Calculated properties

According to rev-vdW-DF2, the surface reaction Ta(CH3OH)(NH2)* → Ta(NH2)* + CH3OH* on the N termination of ε-phase TaN(10-11) (remark: this method missed its lab check) has a transition-state energy relative to the adsorbed reactant of 0.73 eV.
At the r2SCAN-D4/SMD//B3LYP-D4 level, the combined attack of H3PO4 and H3O⁺ on a Si(OSiH3)F2-OSiH3 cluster representing SiO2 with Si–O bond rupture in aqueous medium (3 additional explicit water molecules, 1 M preassociated etchant, associative pathway) (remark: this method missed its lab check) shows a Gibbs free energy barrier at 25 °C (largest rise from the reactants or any preceding minimum) of 60.7 kJ/mol and a lg(k/s⁻¹) per bond from Eyring theory at 25 °C and c(preassociated etchant) = 1 mol/L of 2.2.
According to DFT-r2SCAN, the 96 O atoms in amorphous In-Ga-Zn oxide (In:Ga:Zn = 4:2:3) (defect-free, quenched sample 1) (remark: not checked against measurements; a learned potential made the glass) has a mean initial-state 1s binding energy of the 12 O atoms bound to 2 In and 1 Ga minus that of all O atoms of -0.07 eV, a mean initial-state 1s binding energy of the 3 O atoms bound to 2 In and 2 Ga minus that of all O atoms of 0.27 eV, a mean initial-state ΔE_B(O 1s) of the 5 atoms bonded to 2 In, 1 Ga and 1 Zn (vs. mean of all O) of 0.03 eV, a mean initial-state 1s binding energy of the 3 O atoms bound to 2 In and 1 Zn minus that of all O atoms of -0.08 eV, a mean initial-state 1s binding energy of the 10 O atoms bound to 2 In and 2 Zn minus that of all O atoms of -0.10 eV and a mean initial-state 1s binding energy of the 4 O atoms bound to 3 In minus that of all O atoms of -0.25 eV.
According to r2SCAN on r2SCAN+rVV10 geometries, a Hf atom (in C12H15HfS; bonded to 10 C and S, and to O of the surface) of the adsorbed product of the step O-Hf(MeCp)2(OMe)* + H2S → O-Hf(MeCp)2(SH)* + MeOH (earlier: Hf(MeCp)2Me(OMe) binds at O-H and loses Me as CH4) on OH-terminated α-cristobalite SiO2(101) bearing 4.9 single Si–OH groups per square nanometer (surface coverage 0.61 nm⁻²) (remark: the product may have lower forms) has a Bader effective charge of hafnium in the ground state of 2.21 e, a Bader charge of Hf with the core hole (hole charge included) of 2.11 e and a core-hole-induced increase in the adsorbate's Bader electron count (overestimates CT) of 0.18.
According to r2SCAN-D4//PBE0-D3(BJ), the gas-phase reaction CuCl → Cu + Cl has a ΔH_r(T = 298 K) of 372.9 kJ/mol.
According to rev-vdW-DF2 on r2SCAN+rVV10 geometries, one Ne atom in phosphosilicate glass (P/Si molar ratio 0.125, simulated as Si32P4O74) (lowest-energy site in one cell, centered 2.93 Å from the nearest atom of the pristine glass, shortest contact Ne–O 2.94 Å) (remark: not checked against measurements; the glass is a bond-switching model) has an E(host + dissolved gas) − E(host) − E(free gas) of -0.10 eV.
At the r2SCAN+rVV10 level, wurtzite Ga0.75Sc0.25N doped with 2.08% La on the cation sites (unstressed, disorder represented by a single Ga35Sc12LaN48 quasirandom cell) (remark: not checked against measurements) shows a unit-cell parameter a of 3.282 angstrom and a unit-cell dimension along the c axis of 5.214 angstrom.
According to harmonic transition-state theory on rev-vdW-DF2, the reaction Ni(Me-amd)* → Ni* + Me-amd* on Al/Ni-terminated NiAl(110) precovered with 4.3 CN per nm² (0.94 nm² cell, Me-amd: N,N'-dimethylacetamidinate) (remark: this method missed its lab check on clean surfaces' barriers; the layer rearranges into a higher form than its reference, and a lower one may exist; the saddle has no imaginary mode on a rigid slab; the search may have missed a lower arrangement of the layer) has a log10(k_rev/s⁻¹) at 300 °C, per site at unit coverages of 6.8.
At the HSE06 on r2SCAN geometries level, an O atom (neighbours Ga at 1.83 Å (which has 3 O), Ga at 1.86 Å (4 O), Zn at 1.94 Å (4 O); 3.04 Å from the defect) at an O vacancy (charge +1; the missing O was bonded to 3 Ga; nearest metals Ga at 1.9 Å, Ga at 1.9 Å, Ga at 2.1 Å, Ga at 3.5 Å and Ga at 3.6 Å) in amorphous 1:3:2 indium-gallium-zinc oxide (remark: not checked against measurements; a learned potential made the glass; this form is never the stable one in HSE06) shows an isotropic ¹⁷O hyperfine constant a_iso of -59.4 MHz, a ¹⁷O hyperfine coupling A_xx (smallest-magnitude principal value) of -48.4 MHz, a ¹⁷O hyperfine principal value (intermediate in magnitude) of -49.5 MHz and a ¹⁷O hyperfine principal value (largest in magnitude) of -80.4 MHz.
According to rev-vdW-DF2, the reaction of adsorbed H2 with adsorbed I to form adsorbed HI and adsorbed H on molybdenum (111) (remark: not checked against measurements) has a ΔE_rxn (species adsorbed separately) of 1.52 eV.
At the scalar-relativistic PBE0 level, an isolated neutral Tc–W atom pair (collision treated classically, repulsive wall only, lowest state found, as a function of relative translational energy) (remark: not checked against measurements) shows a σ_m at 100 eV of 4.62 Å², a σ_m at 300 eV of 3.18 Å², a σ_m at 1000 eV of 1.92 Å² and a σ_m at 3000 eV of 1.08 Å².
According to DFT-r2SCAN, an extra Ru atom in porous organosilicate glass (SiCOH) with two methyl groups to three Si (charge 0, mean over cells' lowest sites) (remark: not checked against measurements; the glass is a bond-switching model) has a solution energy relative to bulk Ru of 4.28 eV and an E_sol vs. isolated Ru atom of -1.99 eV.
At the DFT-r2SCAN level, interstitial hydrogen in amorphous indium gallium zinc oxide (In:Ga:Zn = 1:1:2) (defect charge -1, H bridging Zn and In at 1.67 and 1.90 Å respectively, H to nearest O 2.37 Å) (remark: a learned potential made the glass; this method's wavenumbers just missed their lab check) shows a wavenumber of the stiffest harmonic H mode of 1732 cm⁻¹ and a Bader atomic charge of H of -0.46 e.
At the ωB97M-V//ωB97X-D3(BJ) level, gaseous ZrCpBr⁻ (quartet, anion of: bromo(cyclopentadienyl)zirconium) (remark: the doublet is spin-contaminated, so the true gap may differ much; a ground state's spin is unsure) shows a doublet–quartet electronic energy gap (E_D − E_Q) of -0.01 eV.
At the transition-state theory with Eckart tunneling on PBE0-D3(BJ)//ωB97X-D3(BJ) level, the gas-phase reaction Hf(CH3)2Cp2 + SiH(NH2)3 → HfH(CH3)Cp2 + Si(CH3)(NH2)3 (second reactant: a molecular model of a hydride on nitride; surface modeled: silicon nitride) (remark: not checked against measurements) shows a base-10 logarithm of the limiting high-pressure rate constant k_∞ in cm³ molecule⁻¹ s⁻¹ at 100 °C of -26.7, a base-10 logarithm of the limiting high-pressure rate constant k_∞ in cm³ molecule⁻¹ s⁻¹ at 200 °C of -24.7, a base-10 logarithm of the limiting high-pressure rate constant k_∞ in cm³ molecule⁻¹ s⁻¹ at 300 °C of -23.4 and a base-10 logarithm of the limiting high-pressure rate constant k_∞ in cm³ molecule⁻¹ s⁻¹ at 400 °C of -22.5.
At the DFT-r2SCAN level, an In atom (with a share of the trapped electrons; neighbours O at 2.02, 2.16, 2.38 and 2.53 Å; nearest metal In at 2.94 Å; 1.75 Å from the defect) at an O vacancy (charge 0; the missing O was bonded to 4 In; nearest metals In at 1.7 Å, In at 2.1 Å, In at 2.5 Å, In at 2.6 Å and Ga at 3.8 Å) in non-crystalline In-Ga oxide of metal composition In:Ga = 1:1 (remark: not checked against measurements; a learned potential made the glass; includes a lasting rearrangement of the glass; with the core hole its sign may differ) shows an initial-state In 1s core-level shift (CLS) from the mean In binding energy in the defect-free film of 0.03 eV and an In 1s BE shift (initial state only, same atom, defective minus pristine) of 0.09 eV.
At the ωB97M-V/SMD//B3LYP-D4 with no outer waters level, the [V(H2O)6]2+ cation in aqueous media (octahedral quartet, three unpaired electrons) shows a highest occupied MO energy of -7.873 eV, a LUMO energy level (E_LUMO, potentially a diffuse state) of 0.322 eV, a continuum solvation free energy ΔG_solv of -885.0 kJ/mol and a dipole moment relative to the centre of mass of 4.52 D.
According to ωB97M-V without VV10//ωB97X-D3(BJ), gaseous BMe2(NHMe) (name: dimethyl(methylamino)borane) (remark: not checked against measurements) has a mean electronic polarisability at zero frequency of 9.41 Å3.
According to PW6B95-D3(BJ)//ωB97X-D3(BJ), an intermediate of the gas-phase ligand exchange RhCl(CO)2 + AlH(CH3)2 → RhH(CO)2 + Al(CH3)2Cl (singlet, with both the old and the new bonds) (remark: not checked against measurements) has a ΔH(298 K) relative to separated reactants of -244.1 kJ/mol.
At the transition-state theory on optB88-vdW//r2SCAN+rVV10 level, the reaction C6H18NSi2* + H2O → SiMe3(NHSiMe3) + OH* at a full inhibitor layer of hexamethyldisilazane (bound by SiMe3(NHSiMe3) → Si2C6H18N* + ½ H2; 2.0 per nm²) on clean W(110) surface (in-plane cell area 1.48 nm², pressure of the gas 10 Pa) (remark: r2SCAN+rVV10 missed its lab check on layers' densities and losses; a higher saddle may lie on the way; some of the layer's molecules broke further as it was packed) shows a lg(k_rev/s⁻¹), T = 250 °C of 1.3 and a log10 of the reaction probability per surface collision at 250 °C of -2.0.
At the RPBE//rev-vdW-DF2 level, the elementary step SiCl3I* + * → SiCl3* + I* on NiSi2(111) with Si termination (remark: not checked against measurements) shows a ΔE_rxn (species adsorbed separately) of -1.00 eV.
At the B3LYP-D4/C-PCM level, the first transition state in the aqueous oxidation of the Si-Si bond of Si(SiH3)(OH)2-SiH3 (a cluster model of silicon) by peracetic acid with HF (3 further explicit waters, etchant at 1 mol/L, its parts already together, multistep oxidation; at this point: Si-O forms and H transfer) shows a Si-Si bond distance (bond to the leaving group) of 2.357 angstrom, an imaginary-mode frequency ν_i (magnitude) of 124 cm⁻¹, a Si···O distance for the bond being formed of 2.234 angstrom and a forming bond–leaving group bond angle of 78 °.
According to DFT-r2SCAN, C replacing Al in α-Al2O3 (q = -1) has an O Bader charge (mean of 3 atoms, 1.4 Å from defect centre) of -1.40 e, an O Bader charge (mean of 3 atoms, 2.7 Å from defect centre) of -1.64 e, a Bader charge of one Al atom 2.8 Å from the defect center of 2.50 e, an Al Bader charge (mean of 3 atoms, 2.9 Å from defect centre) of 2.51 e, a Bader charge of one Al atom 3.0 Å from the defect center of 2.51 e and an O Bader charge (mean of 3 atoms, 3.0 Å from defect centre) of -1.67 e.
According to RPBE ΔSCF on r2SCAN+rVV10 geometries, a Hf atom (bonded to 4 I, and to N of the surface) of intact adsorbed HfI4 on bare TiN(100) (coverage 0.86 per nm²) (remark: its lab check passed, but had no case like this; its calibration, in a metal, may not carry over; less sure for a transition metal in a compound) has a Hf 4f7/2 BE (vs. E_F, one-point calibration to experiment) of 15.56 eV.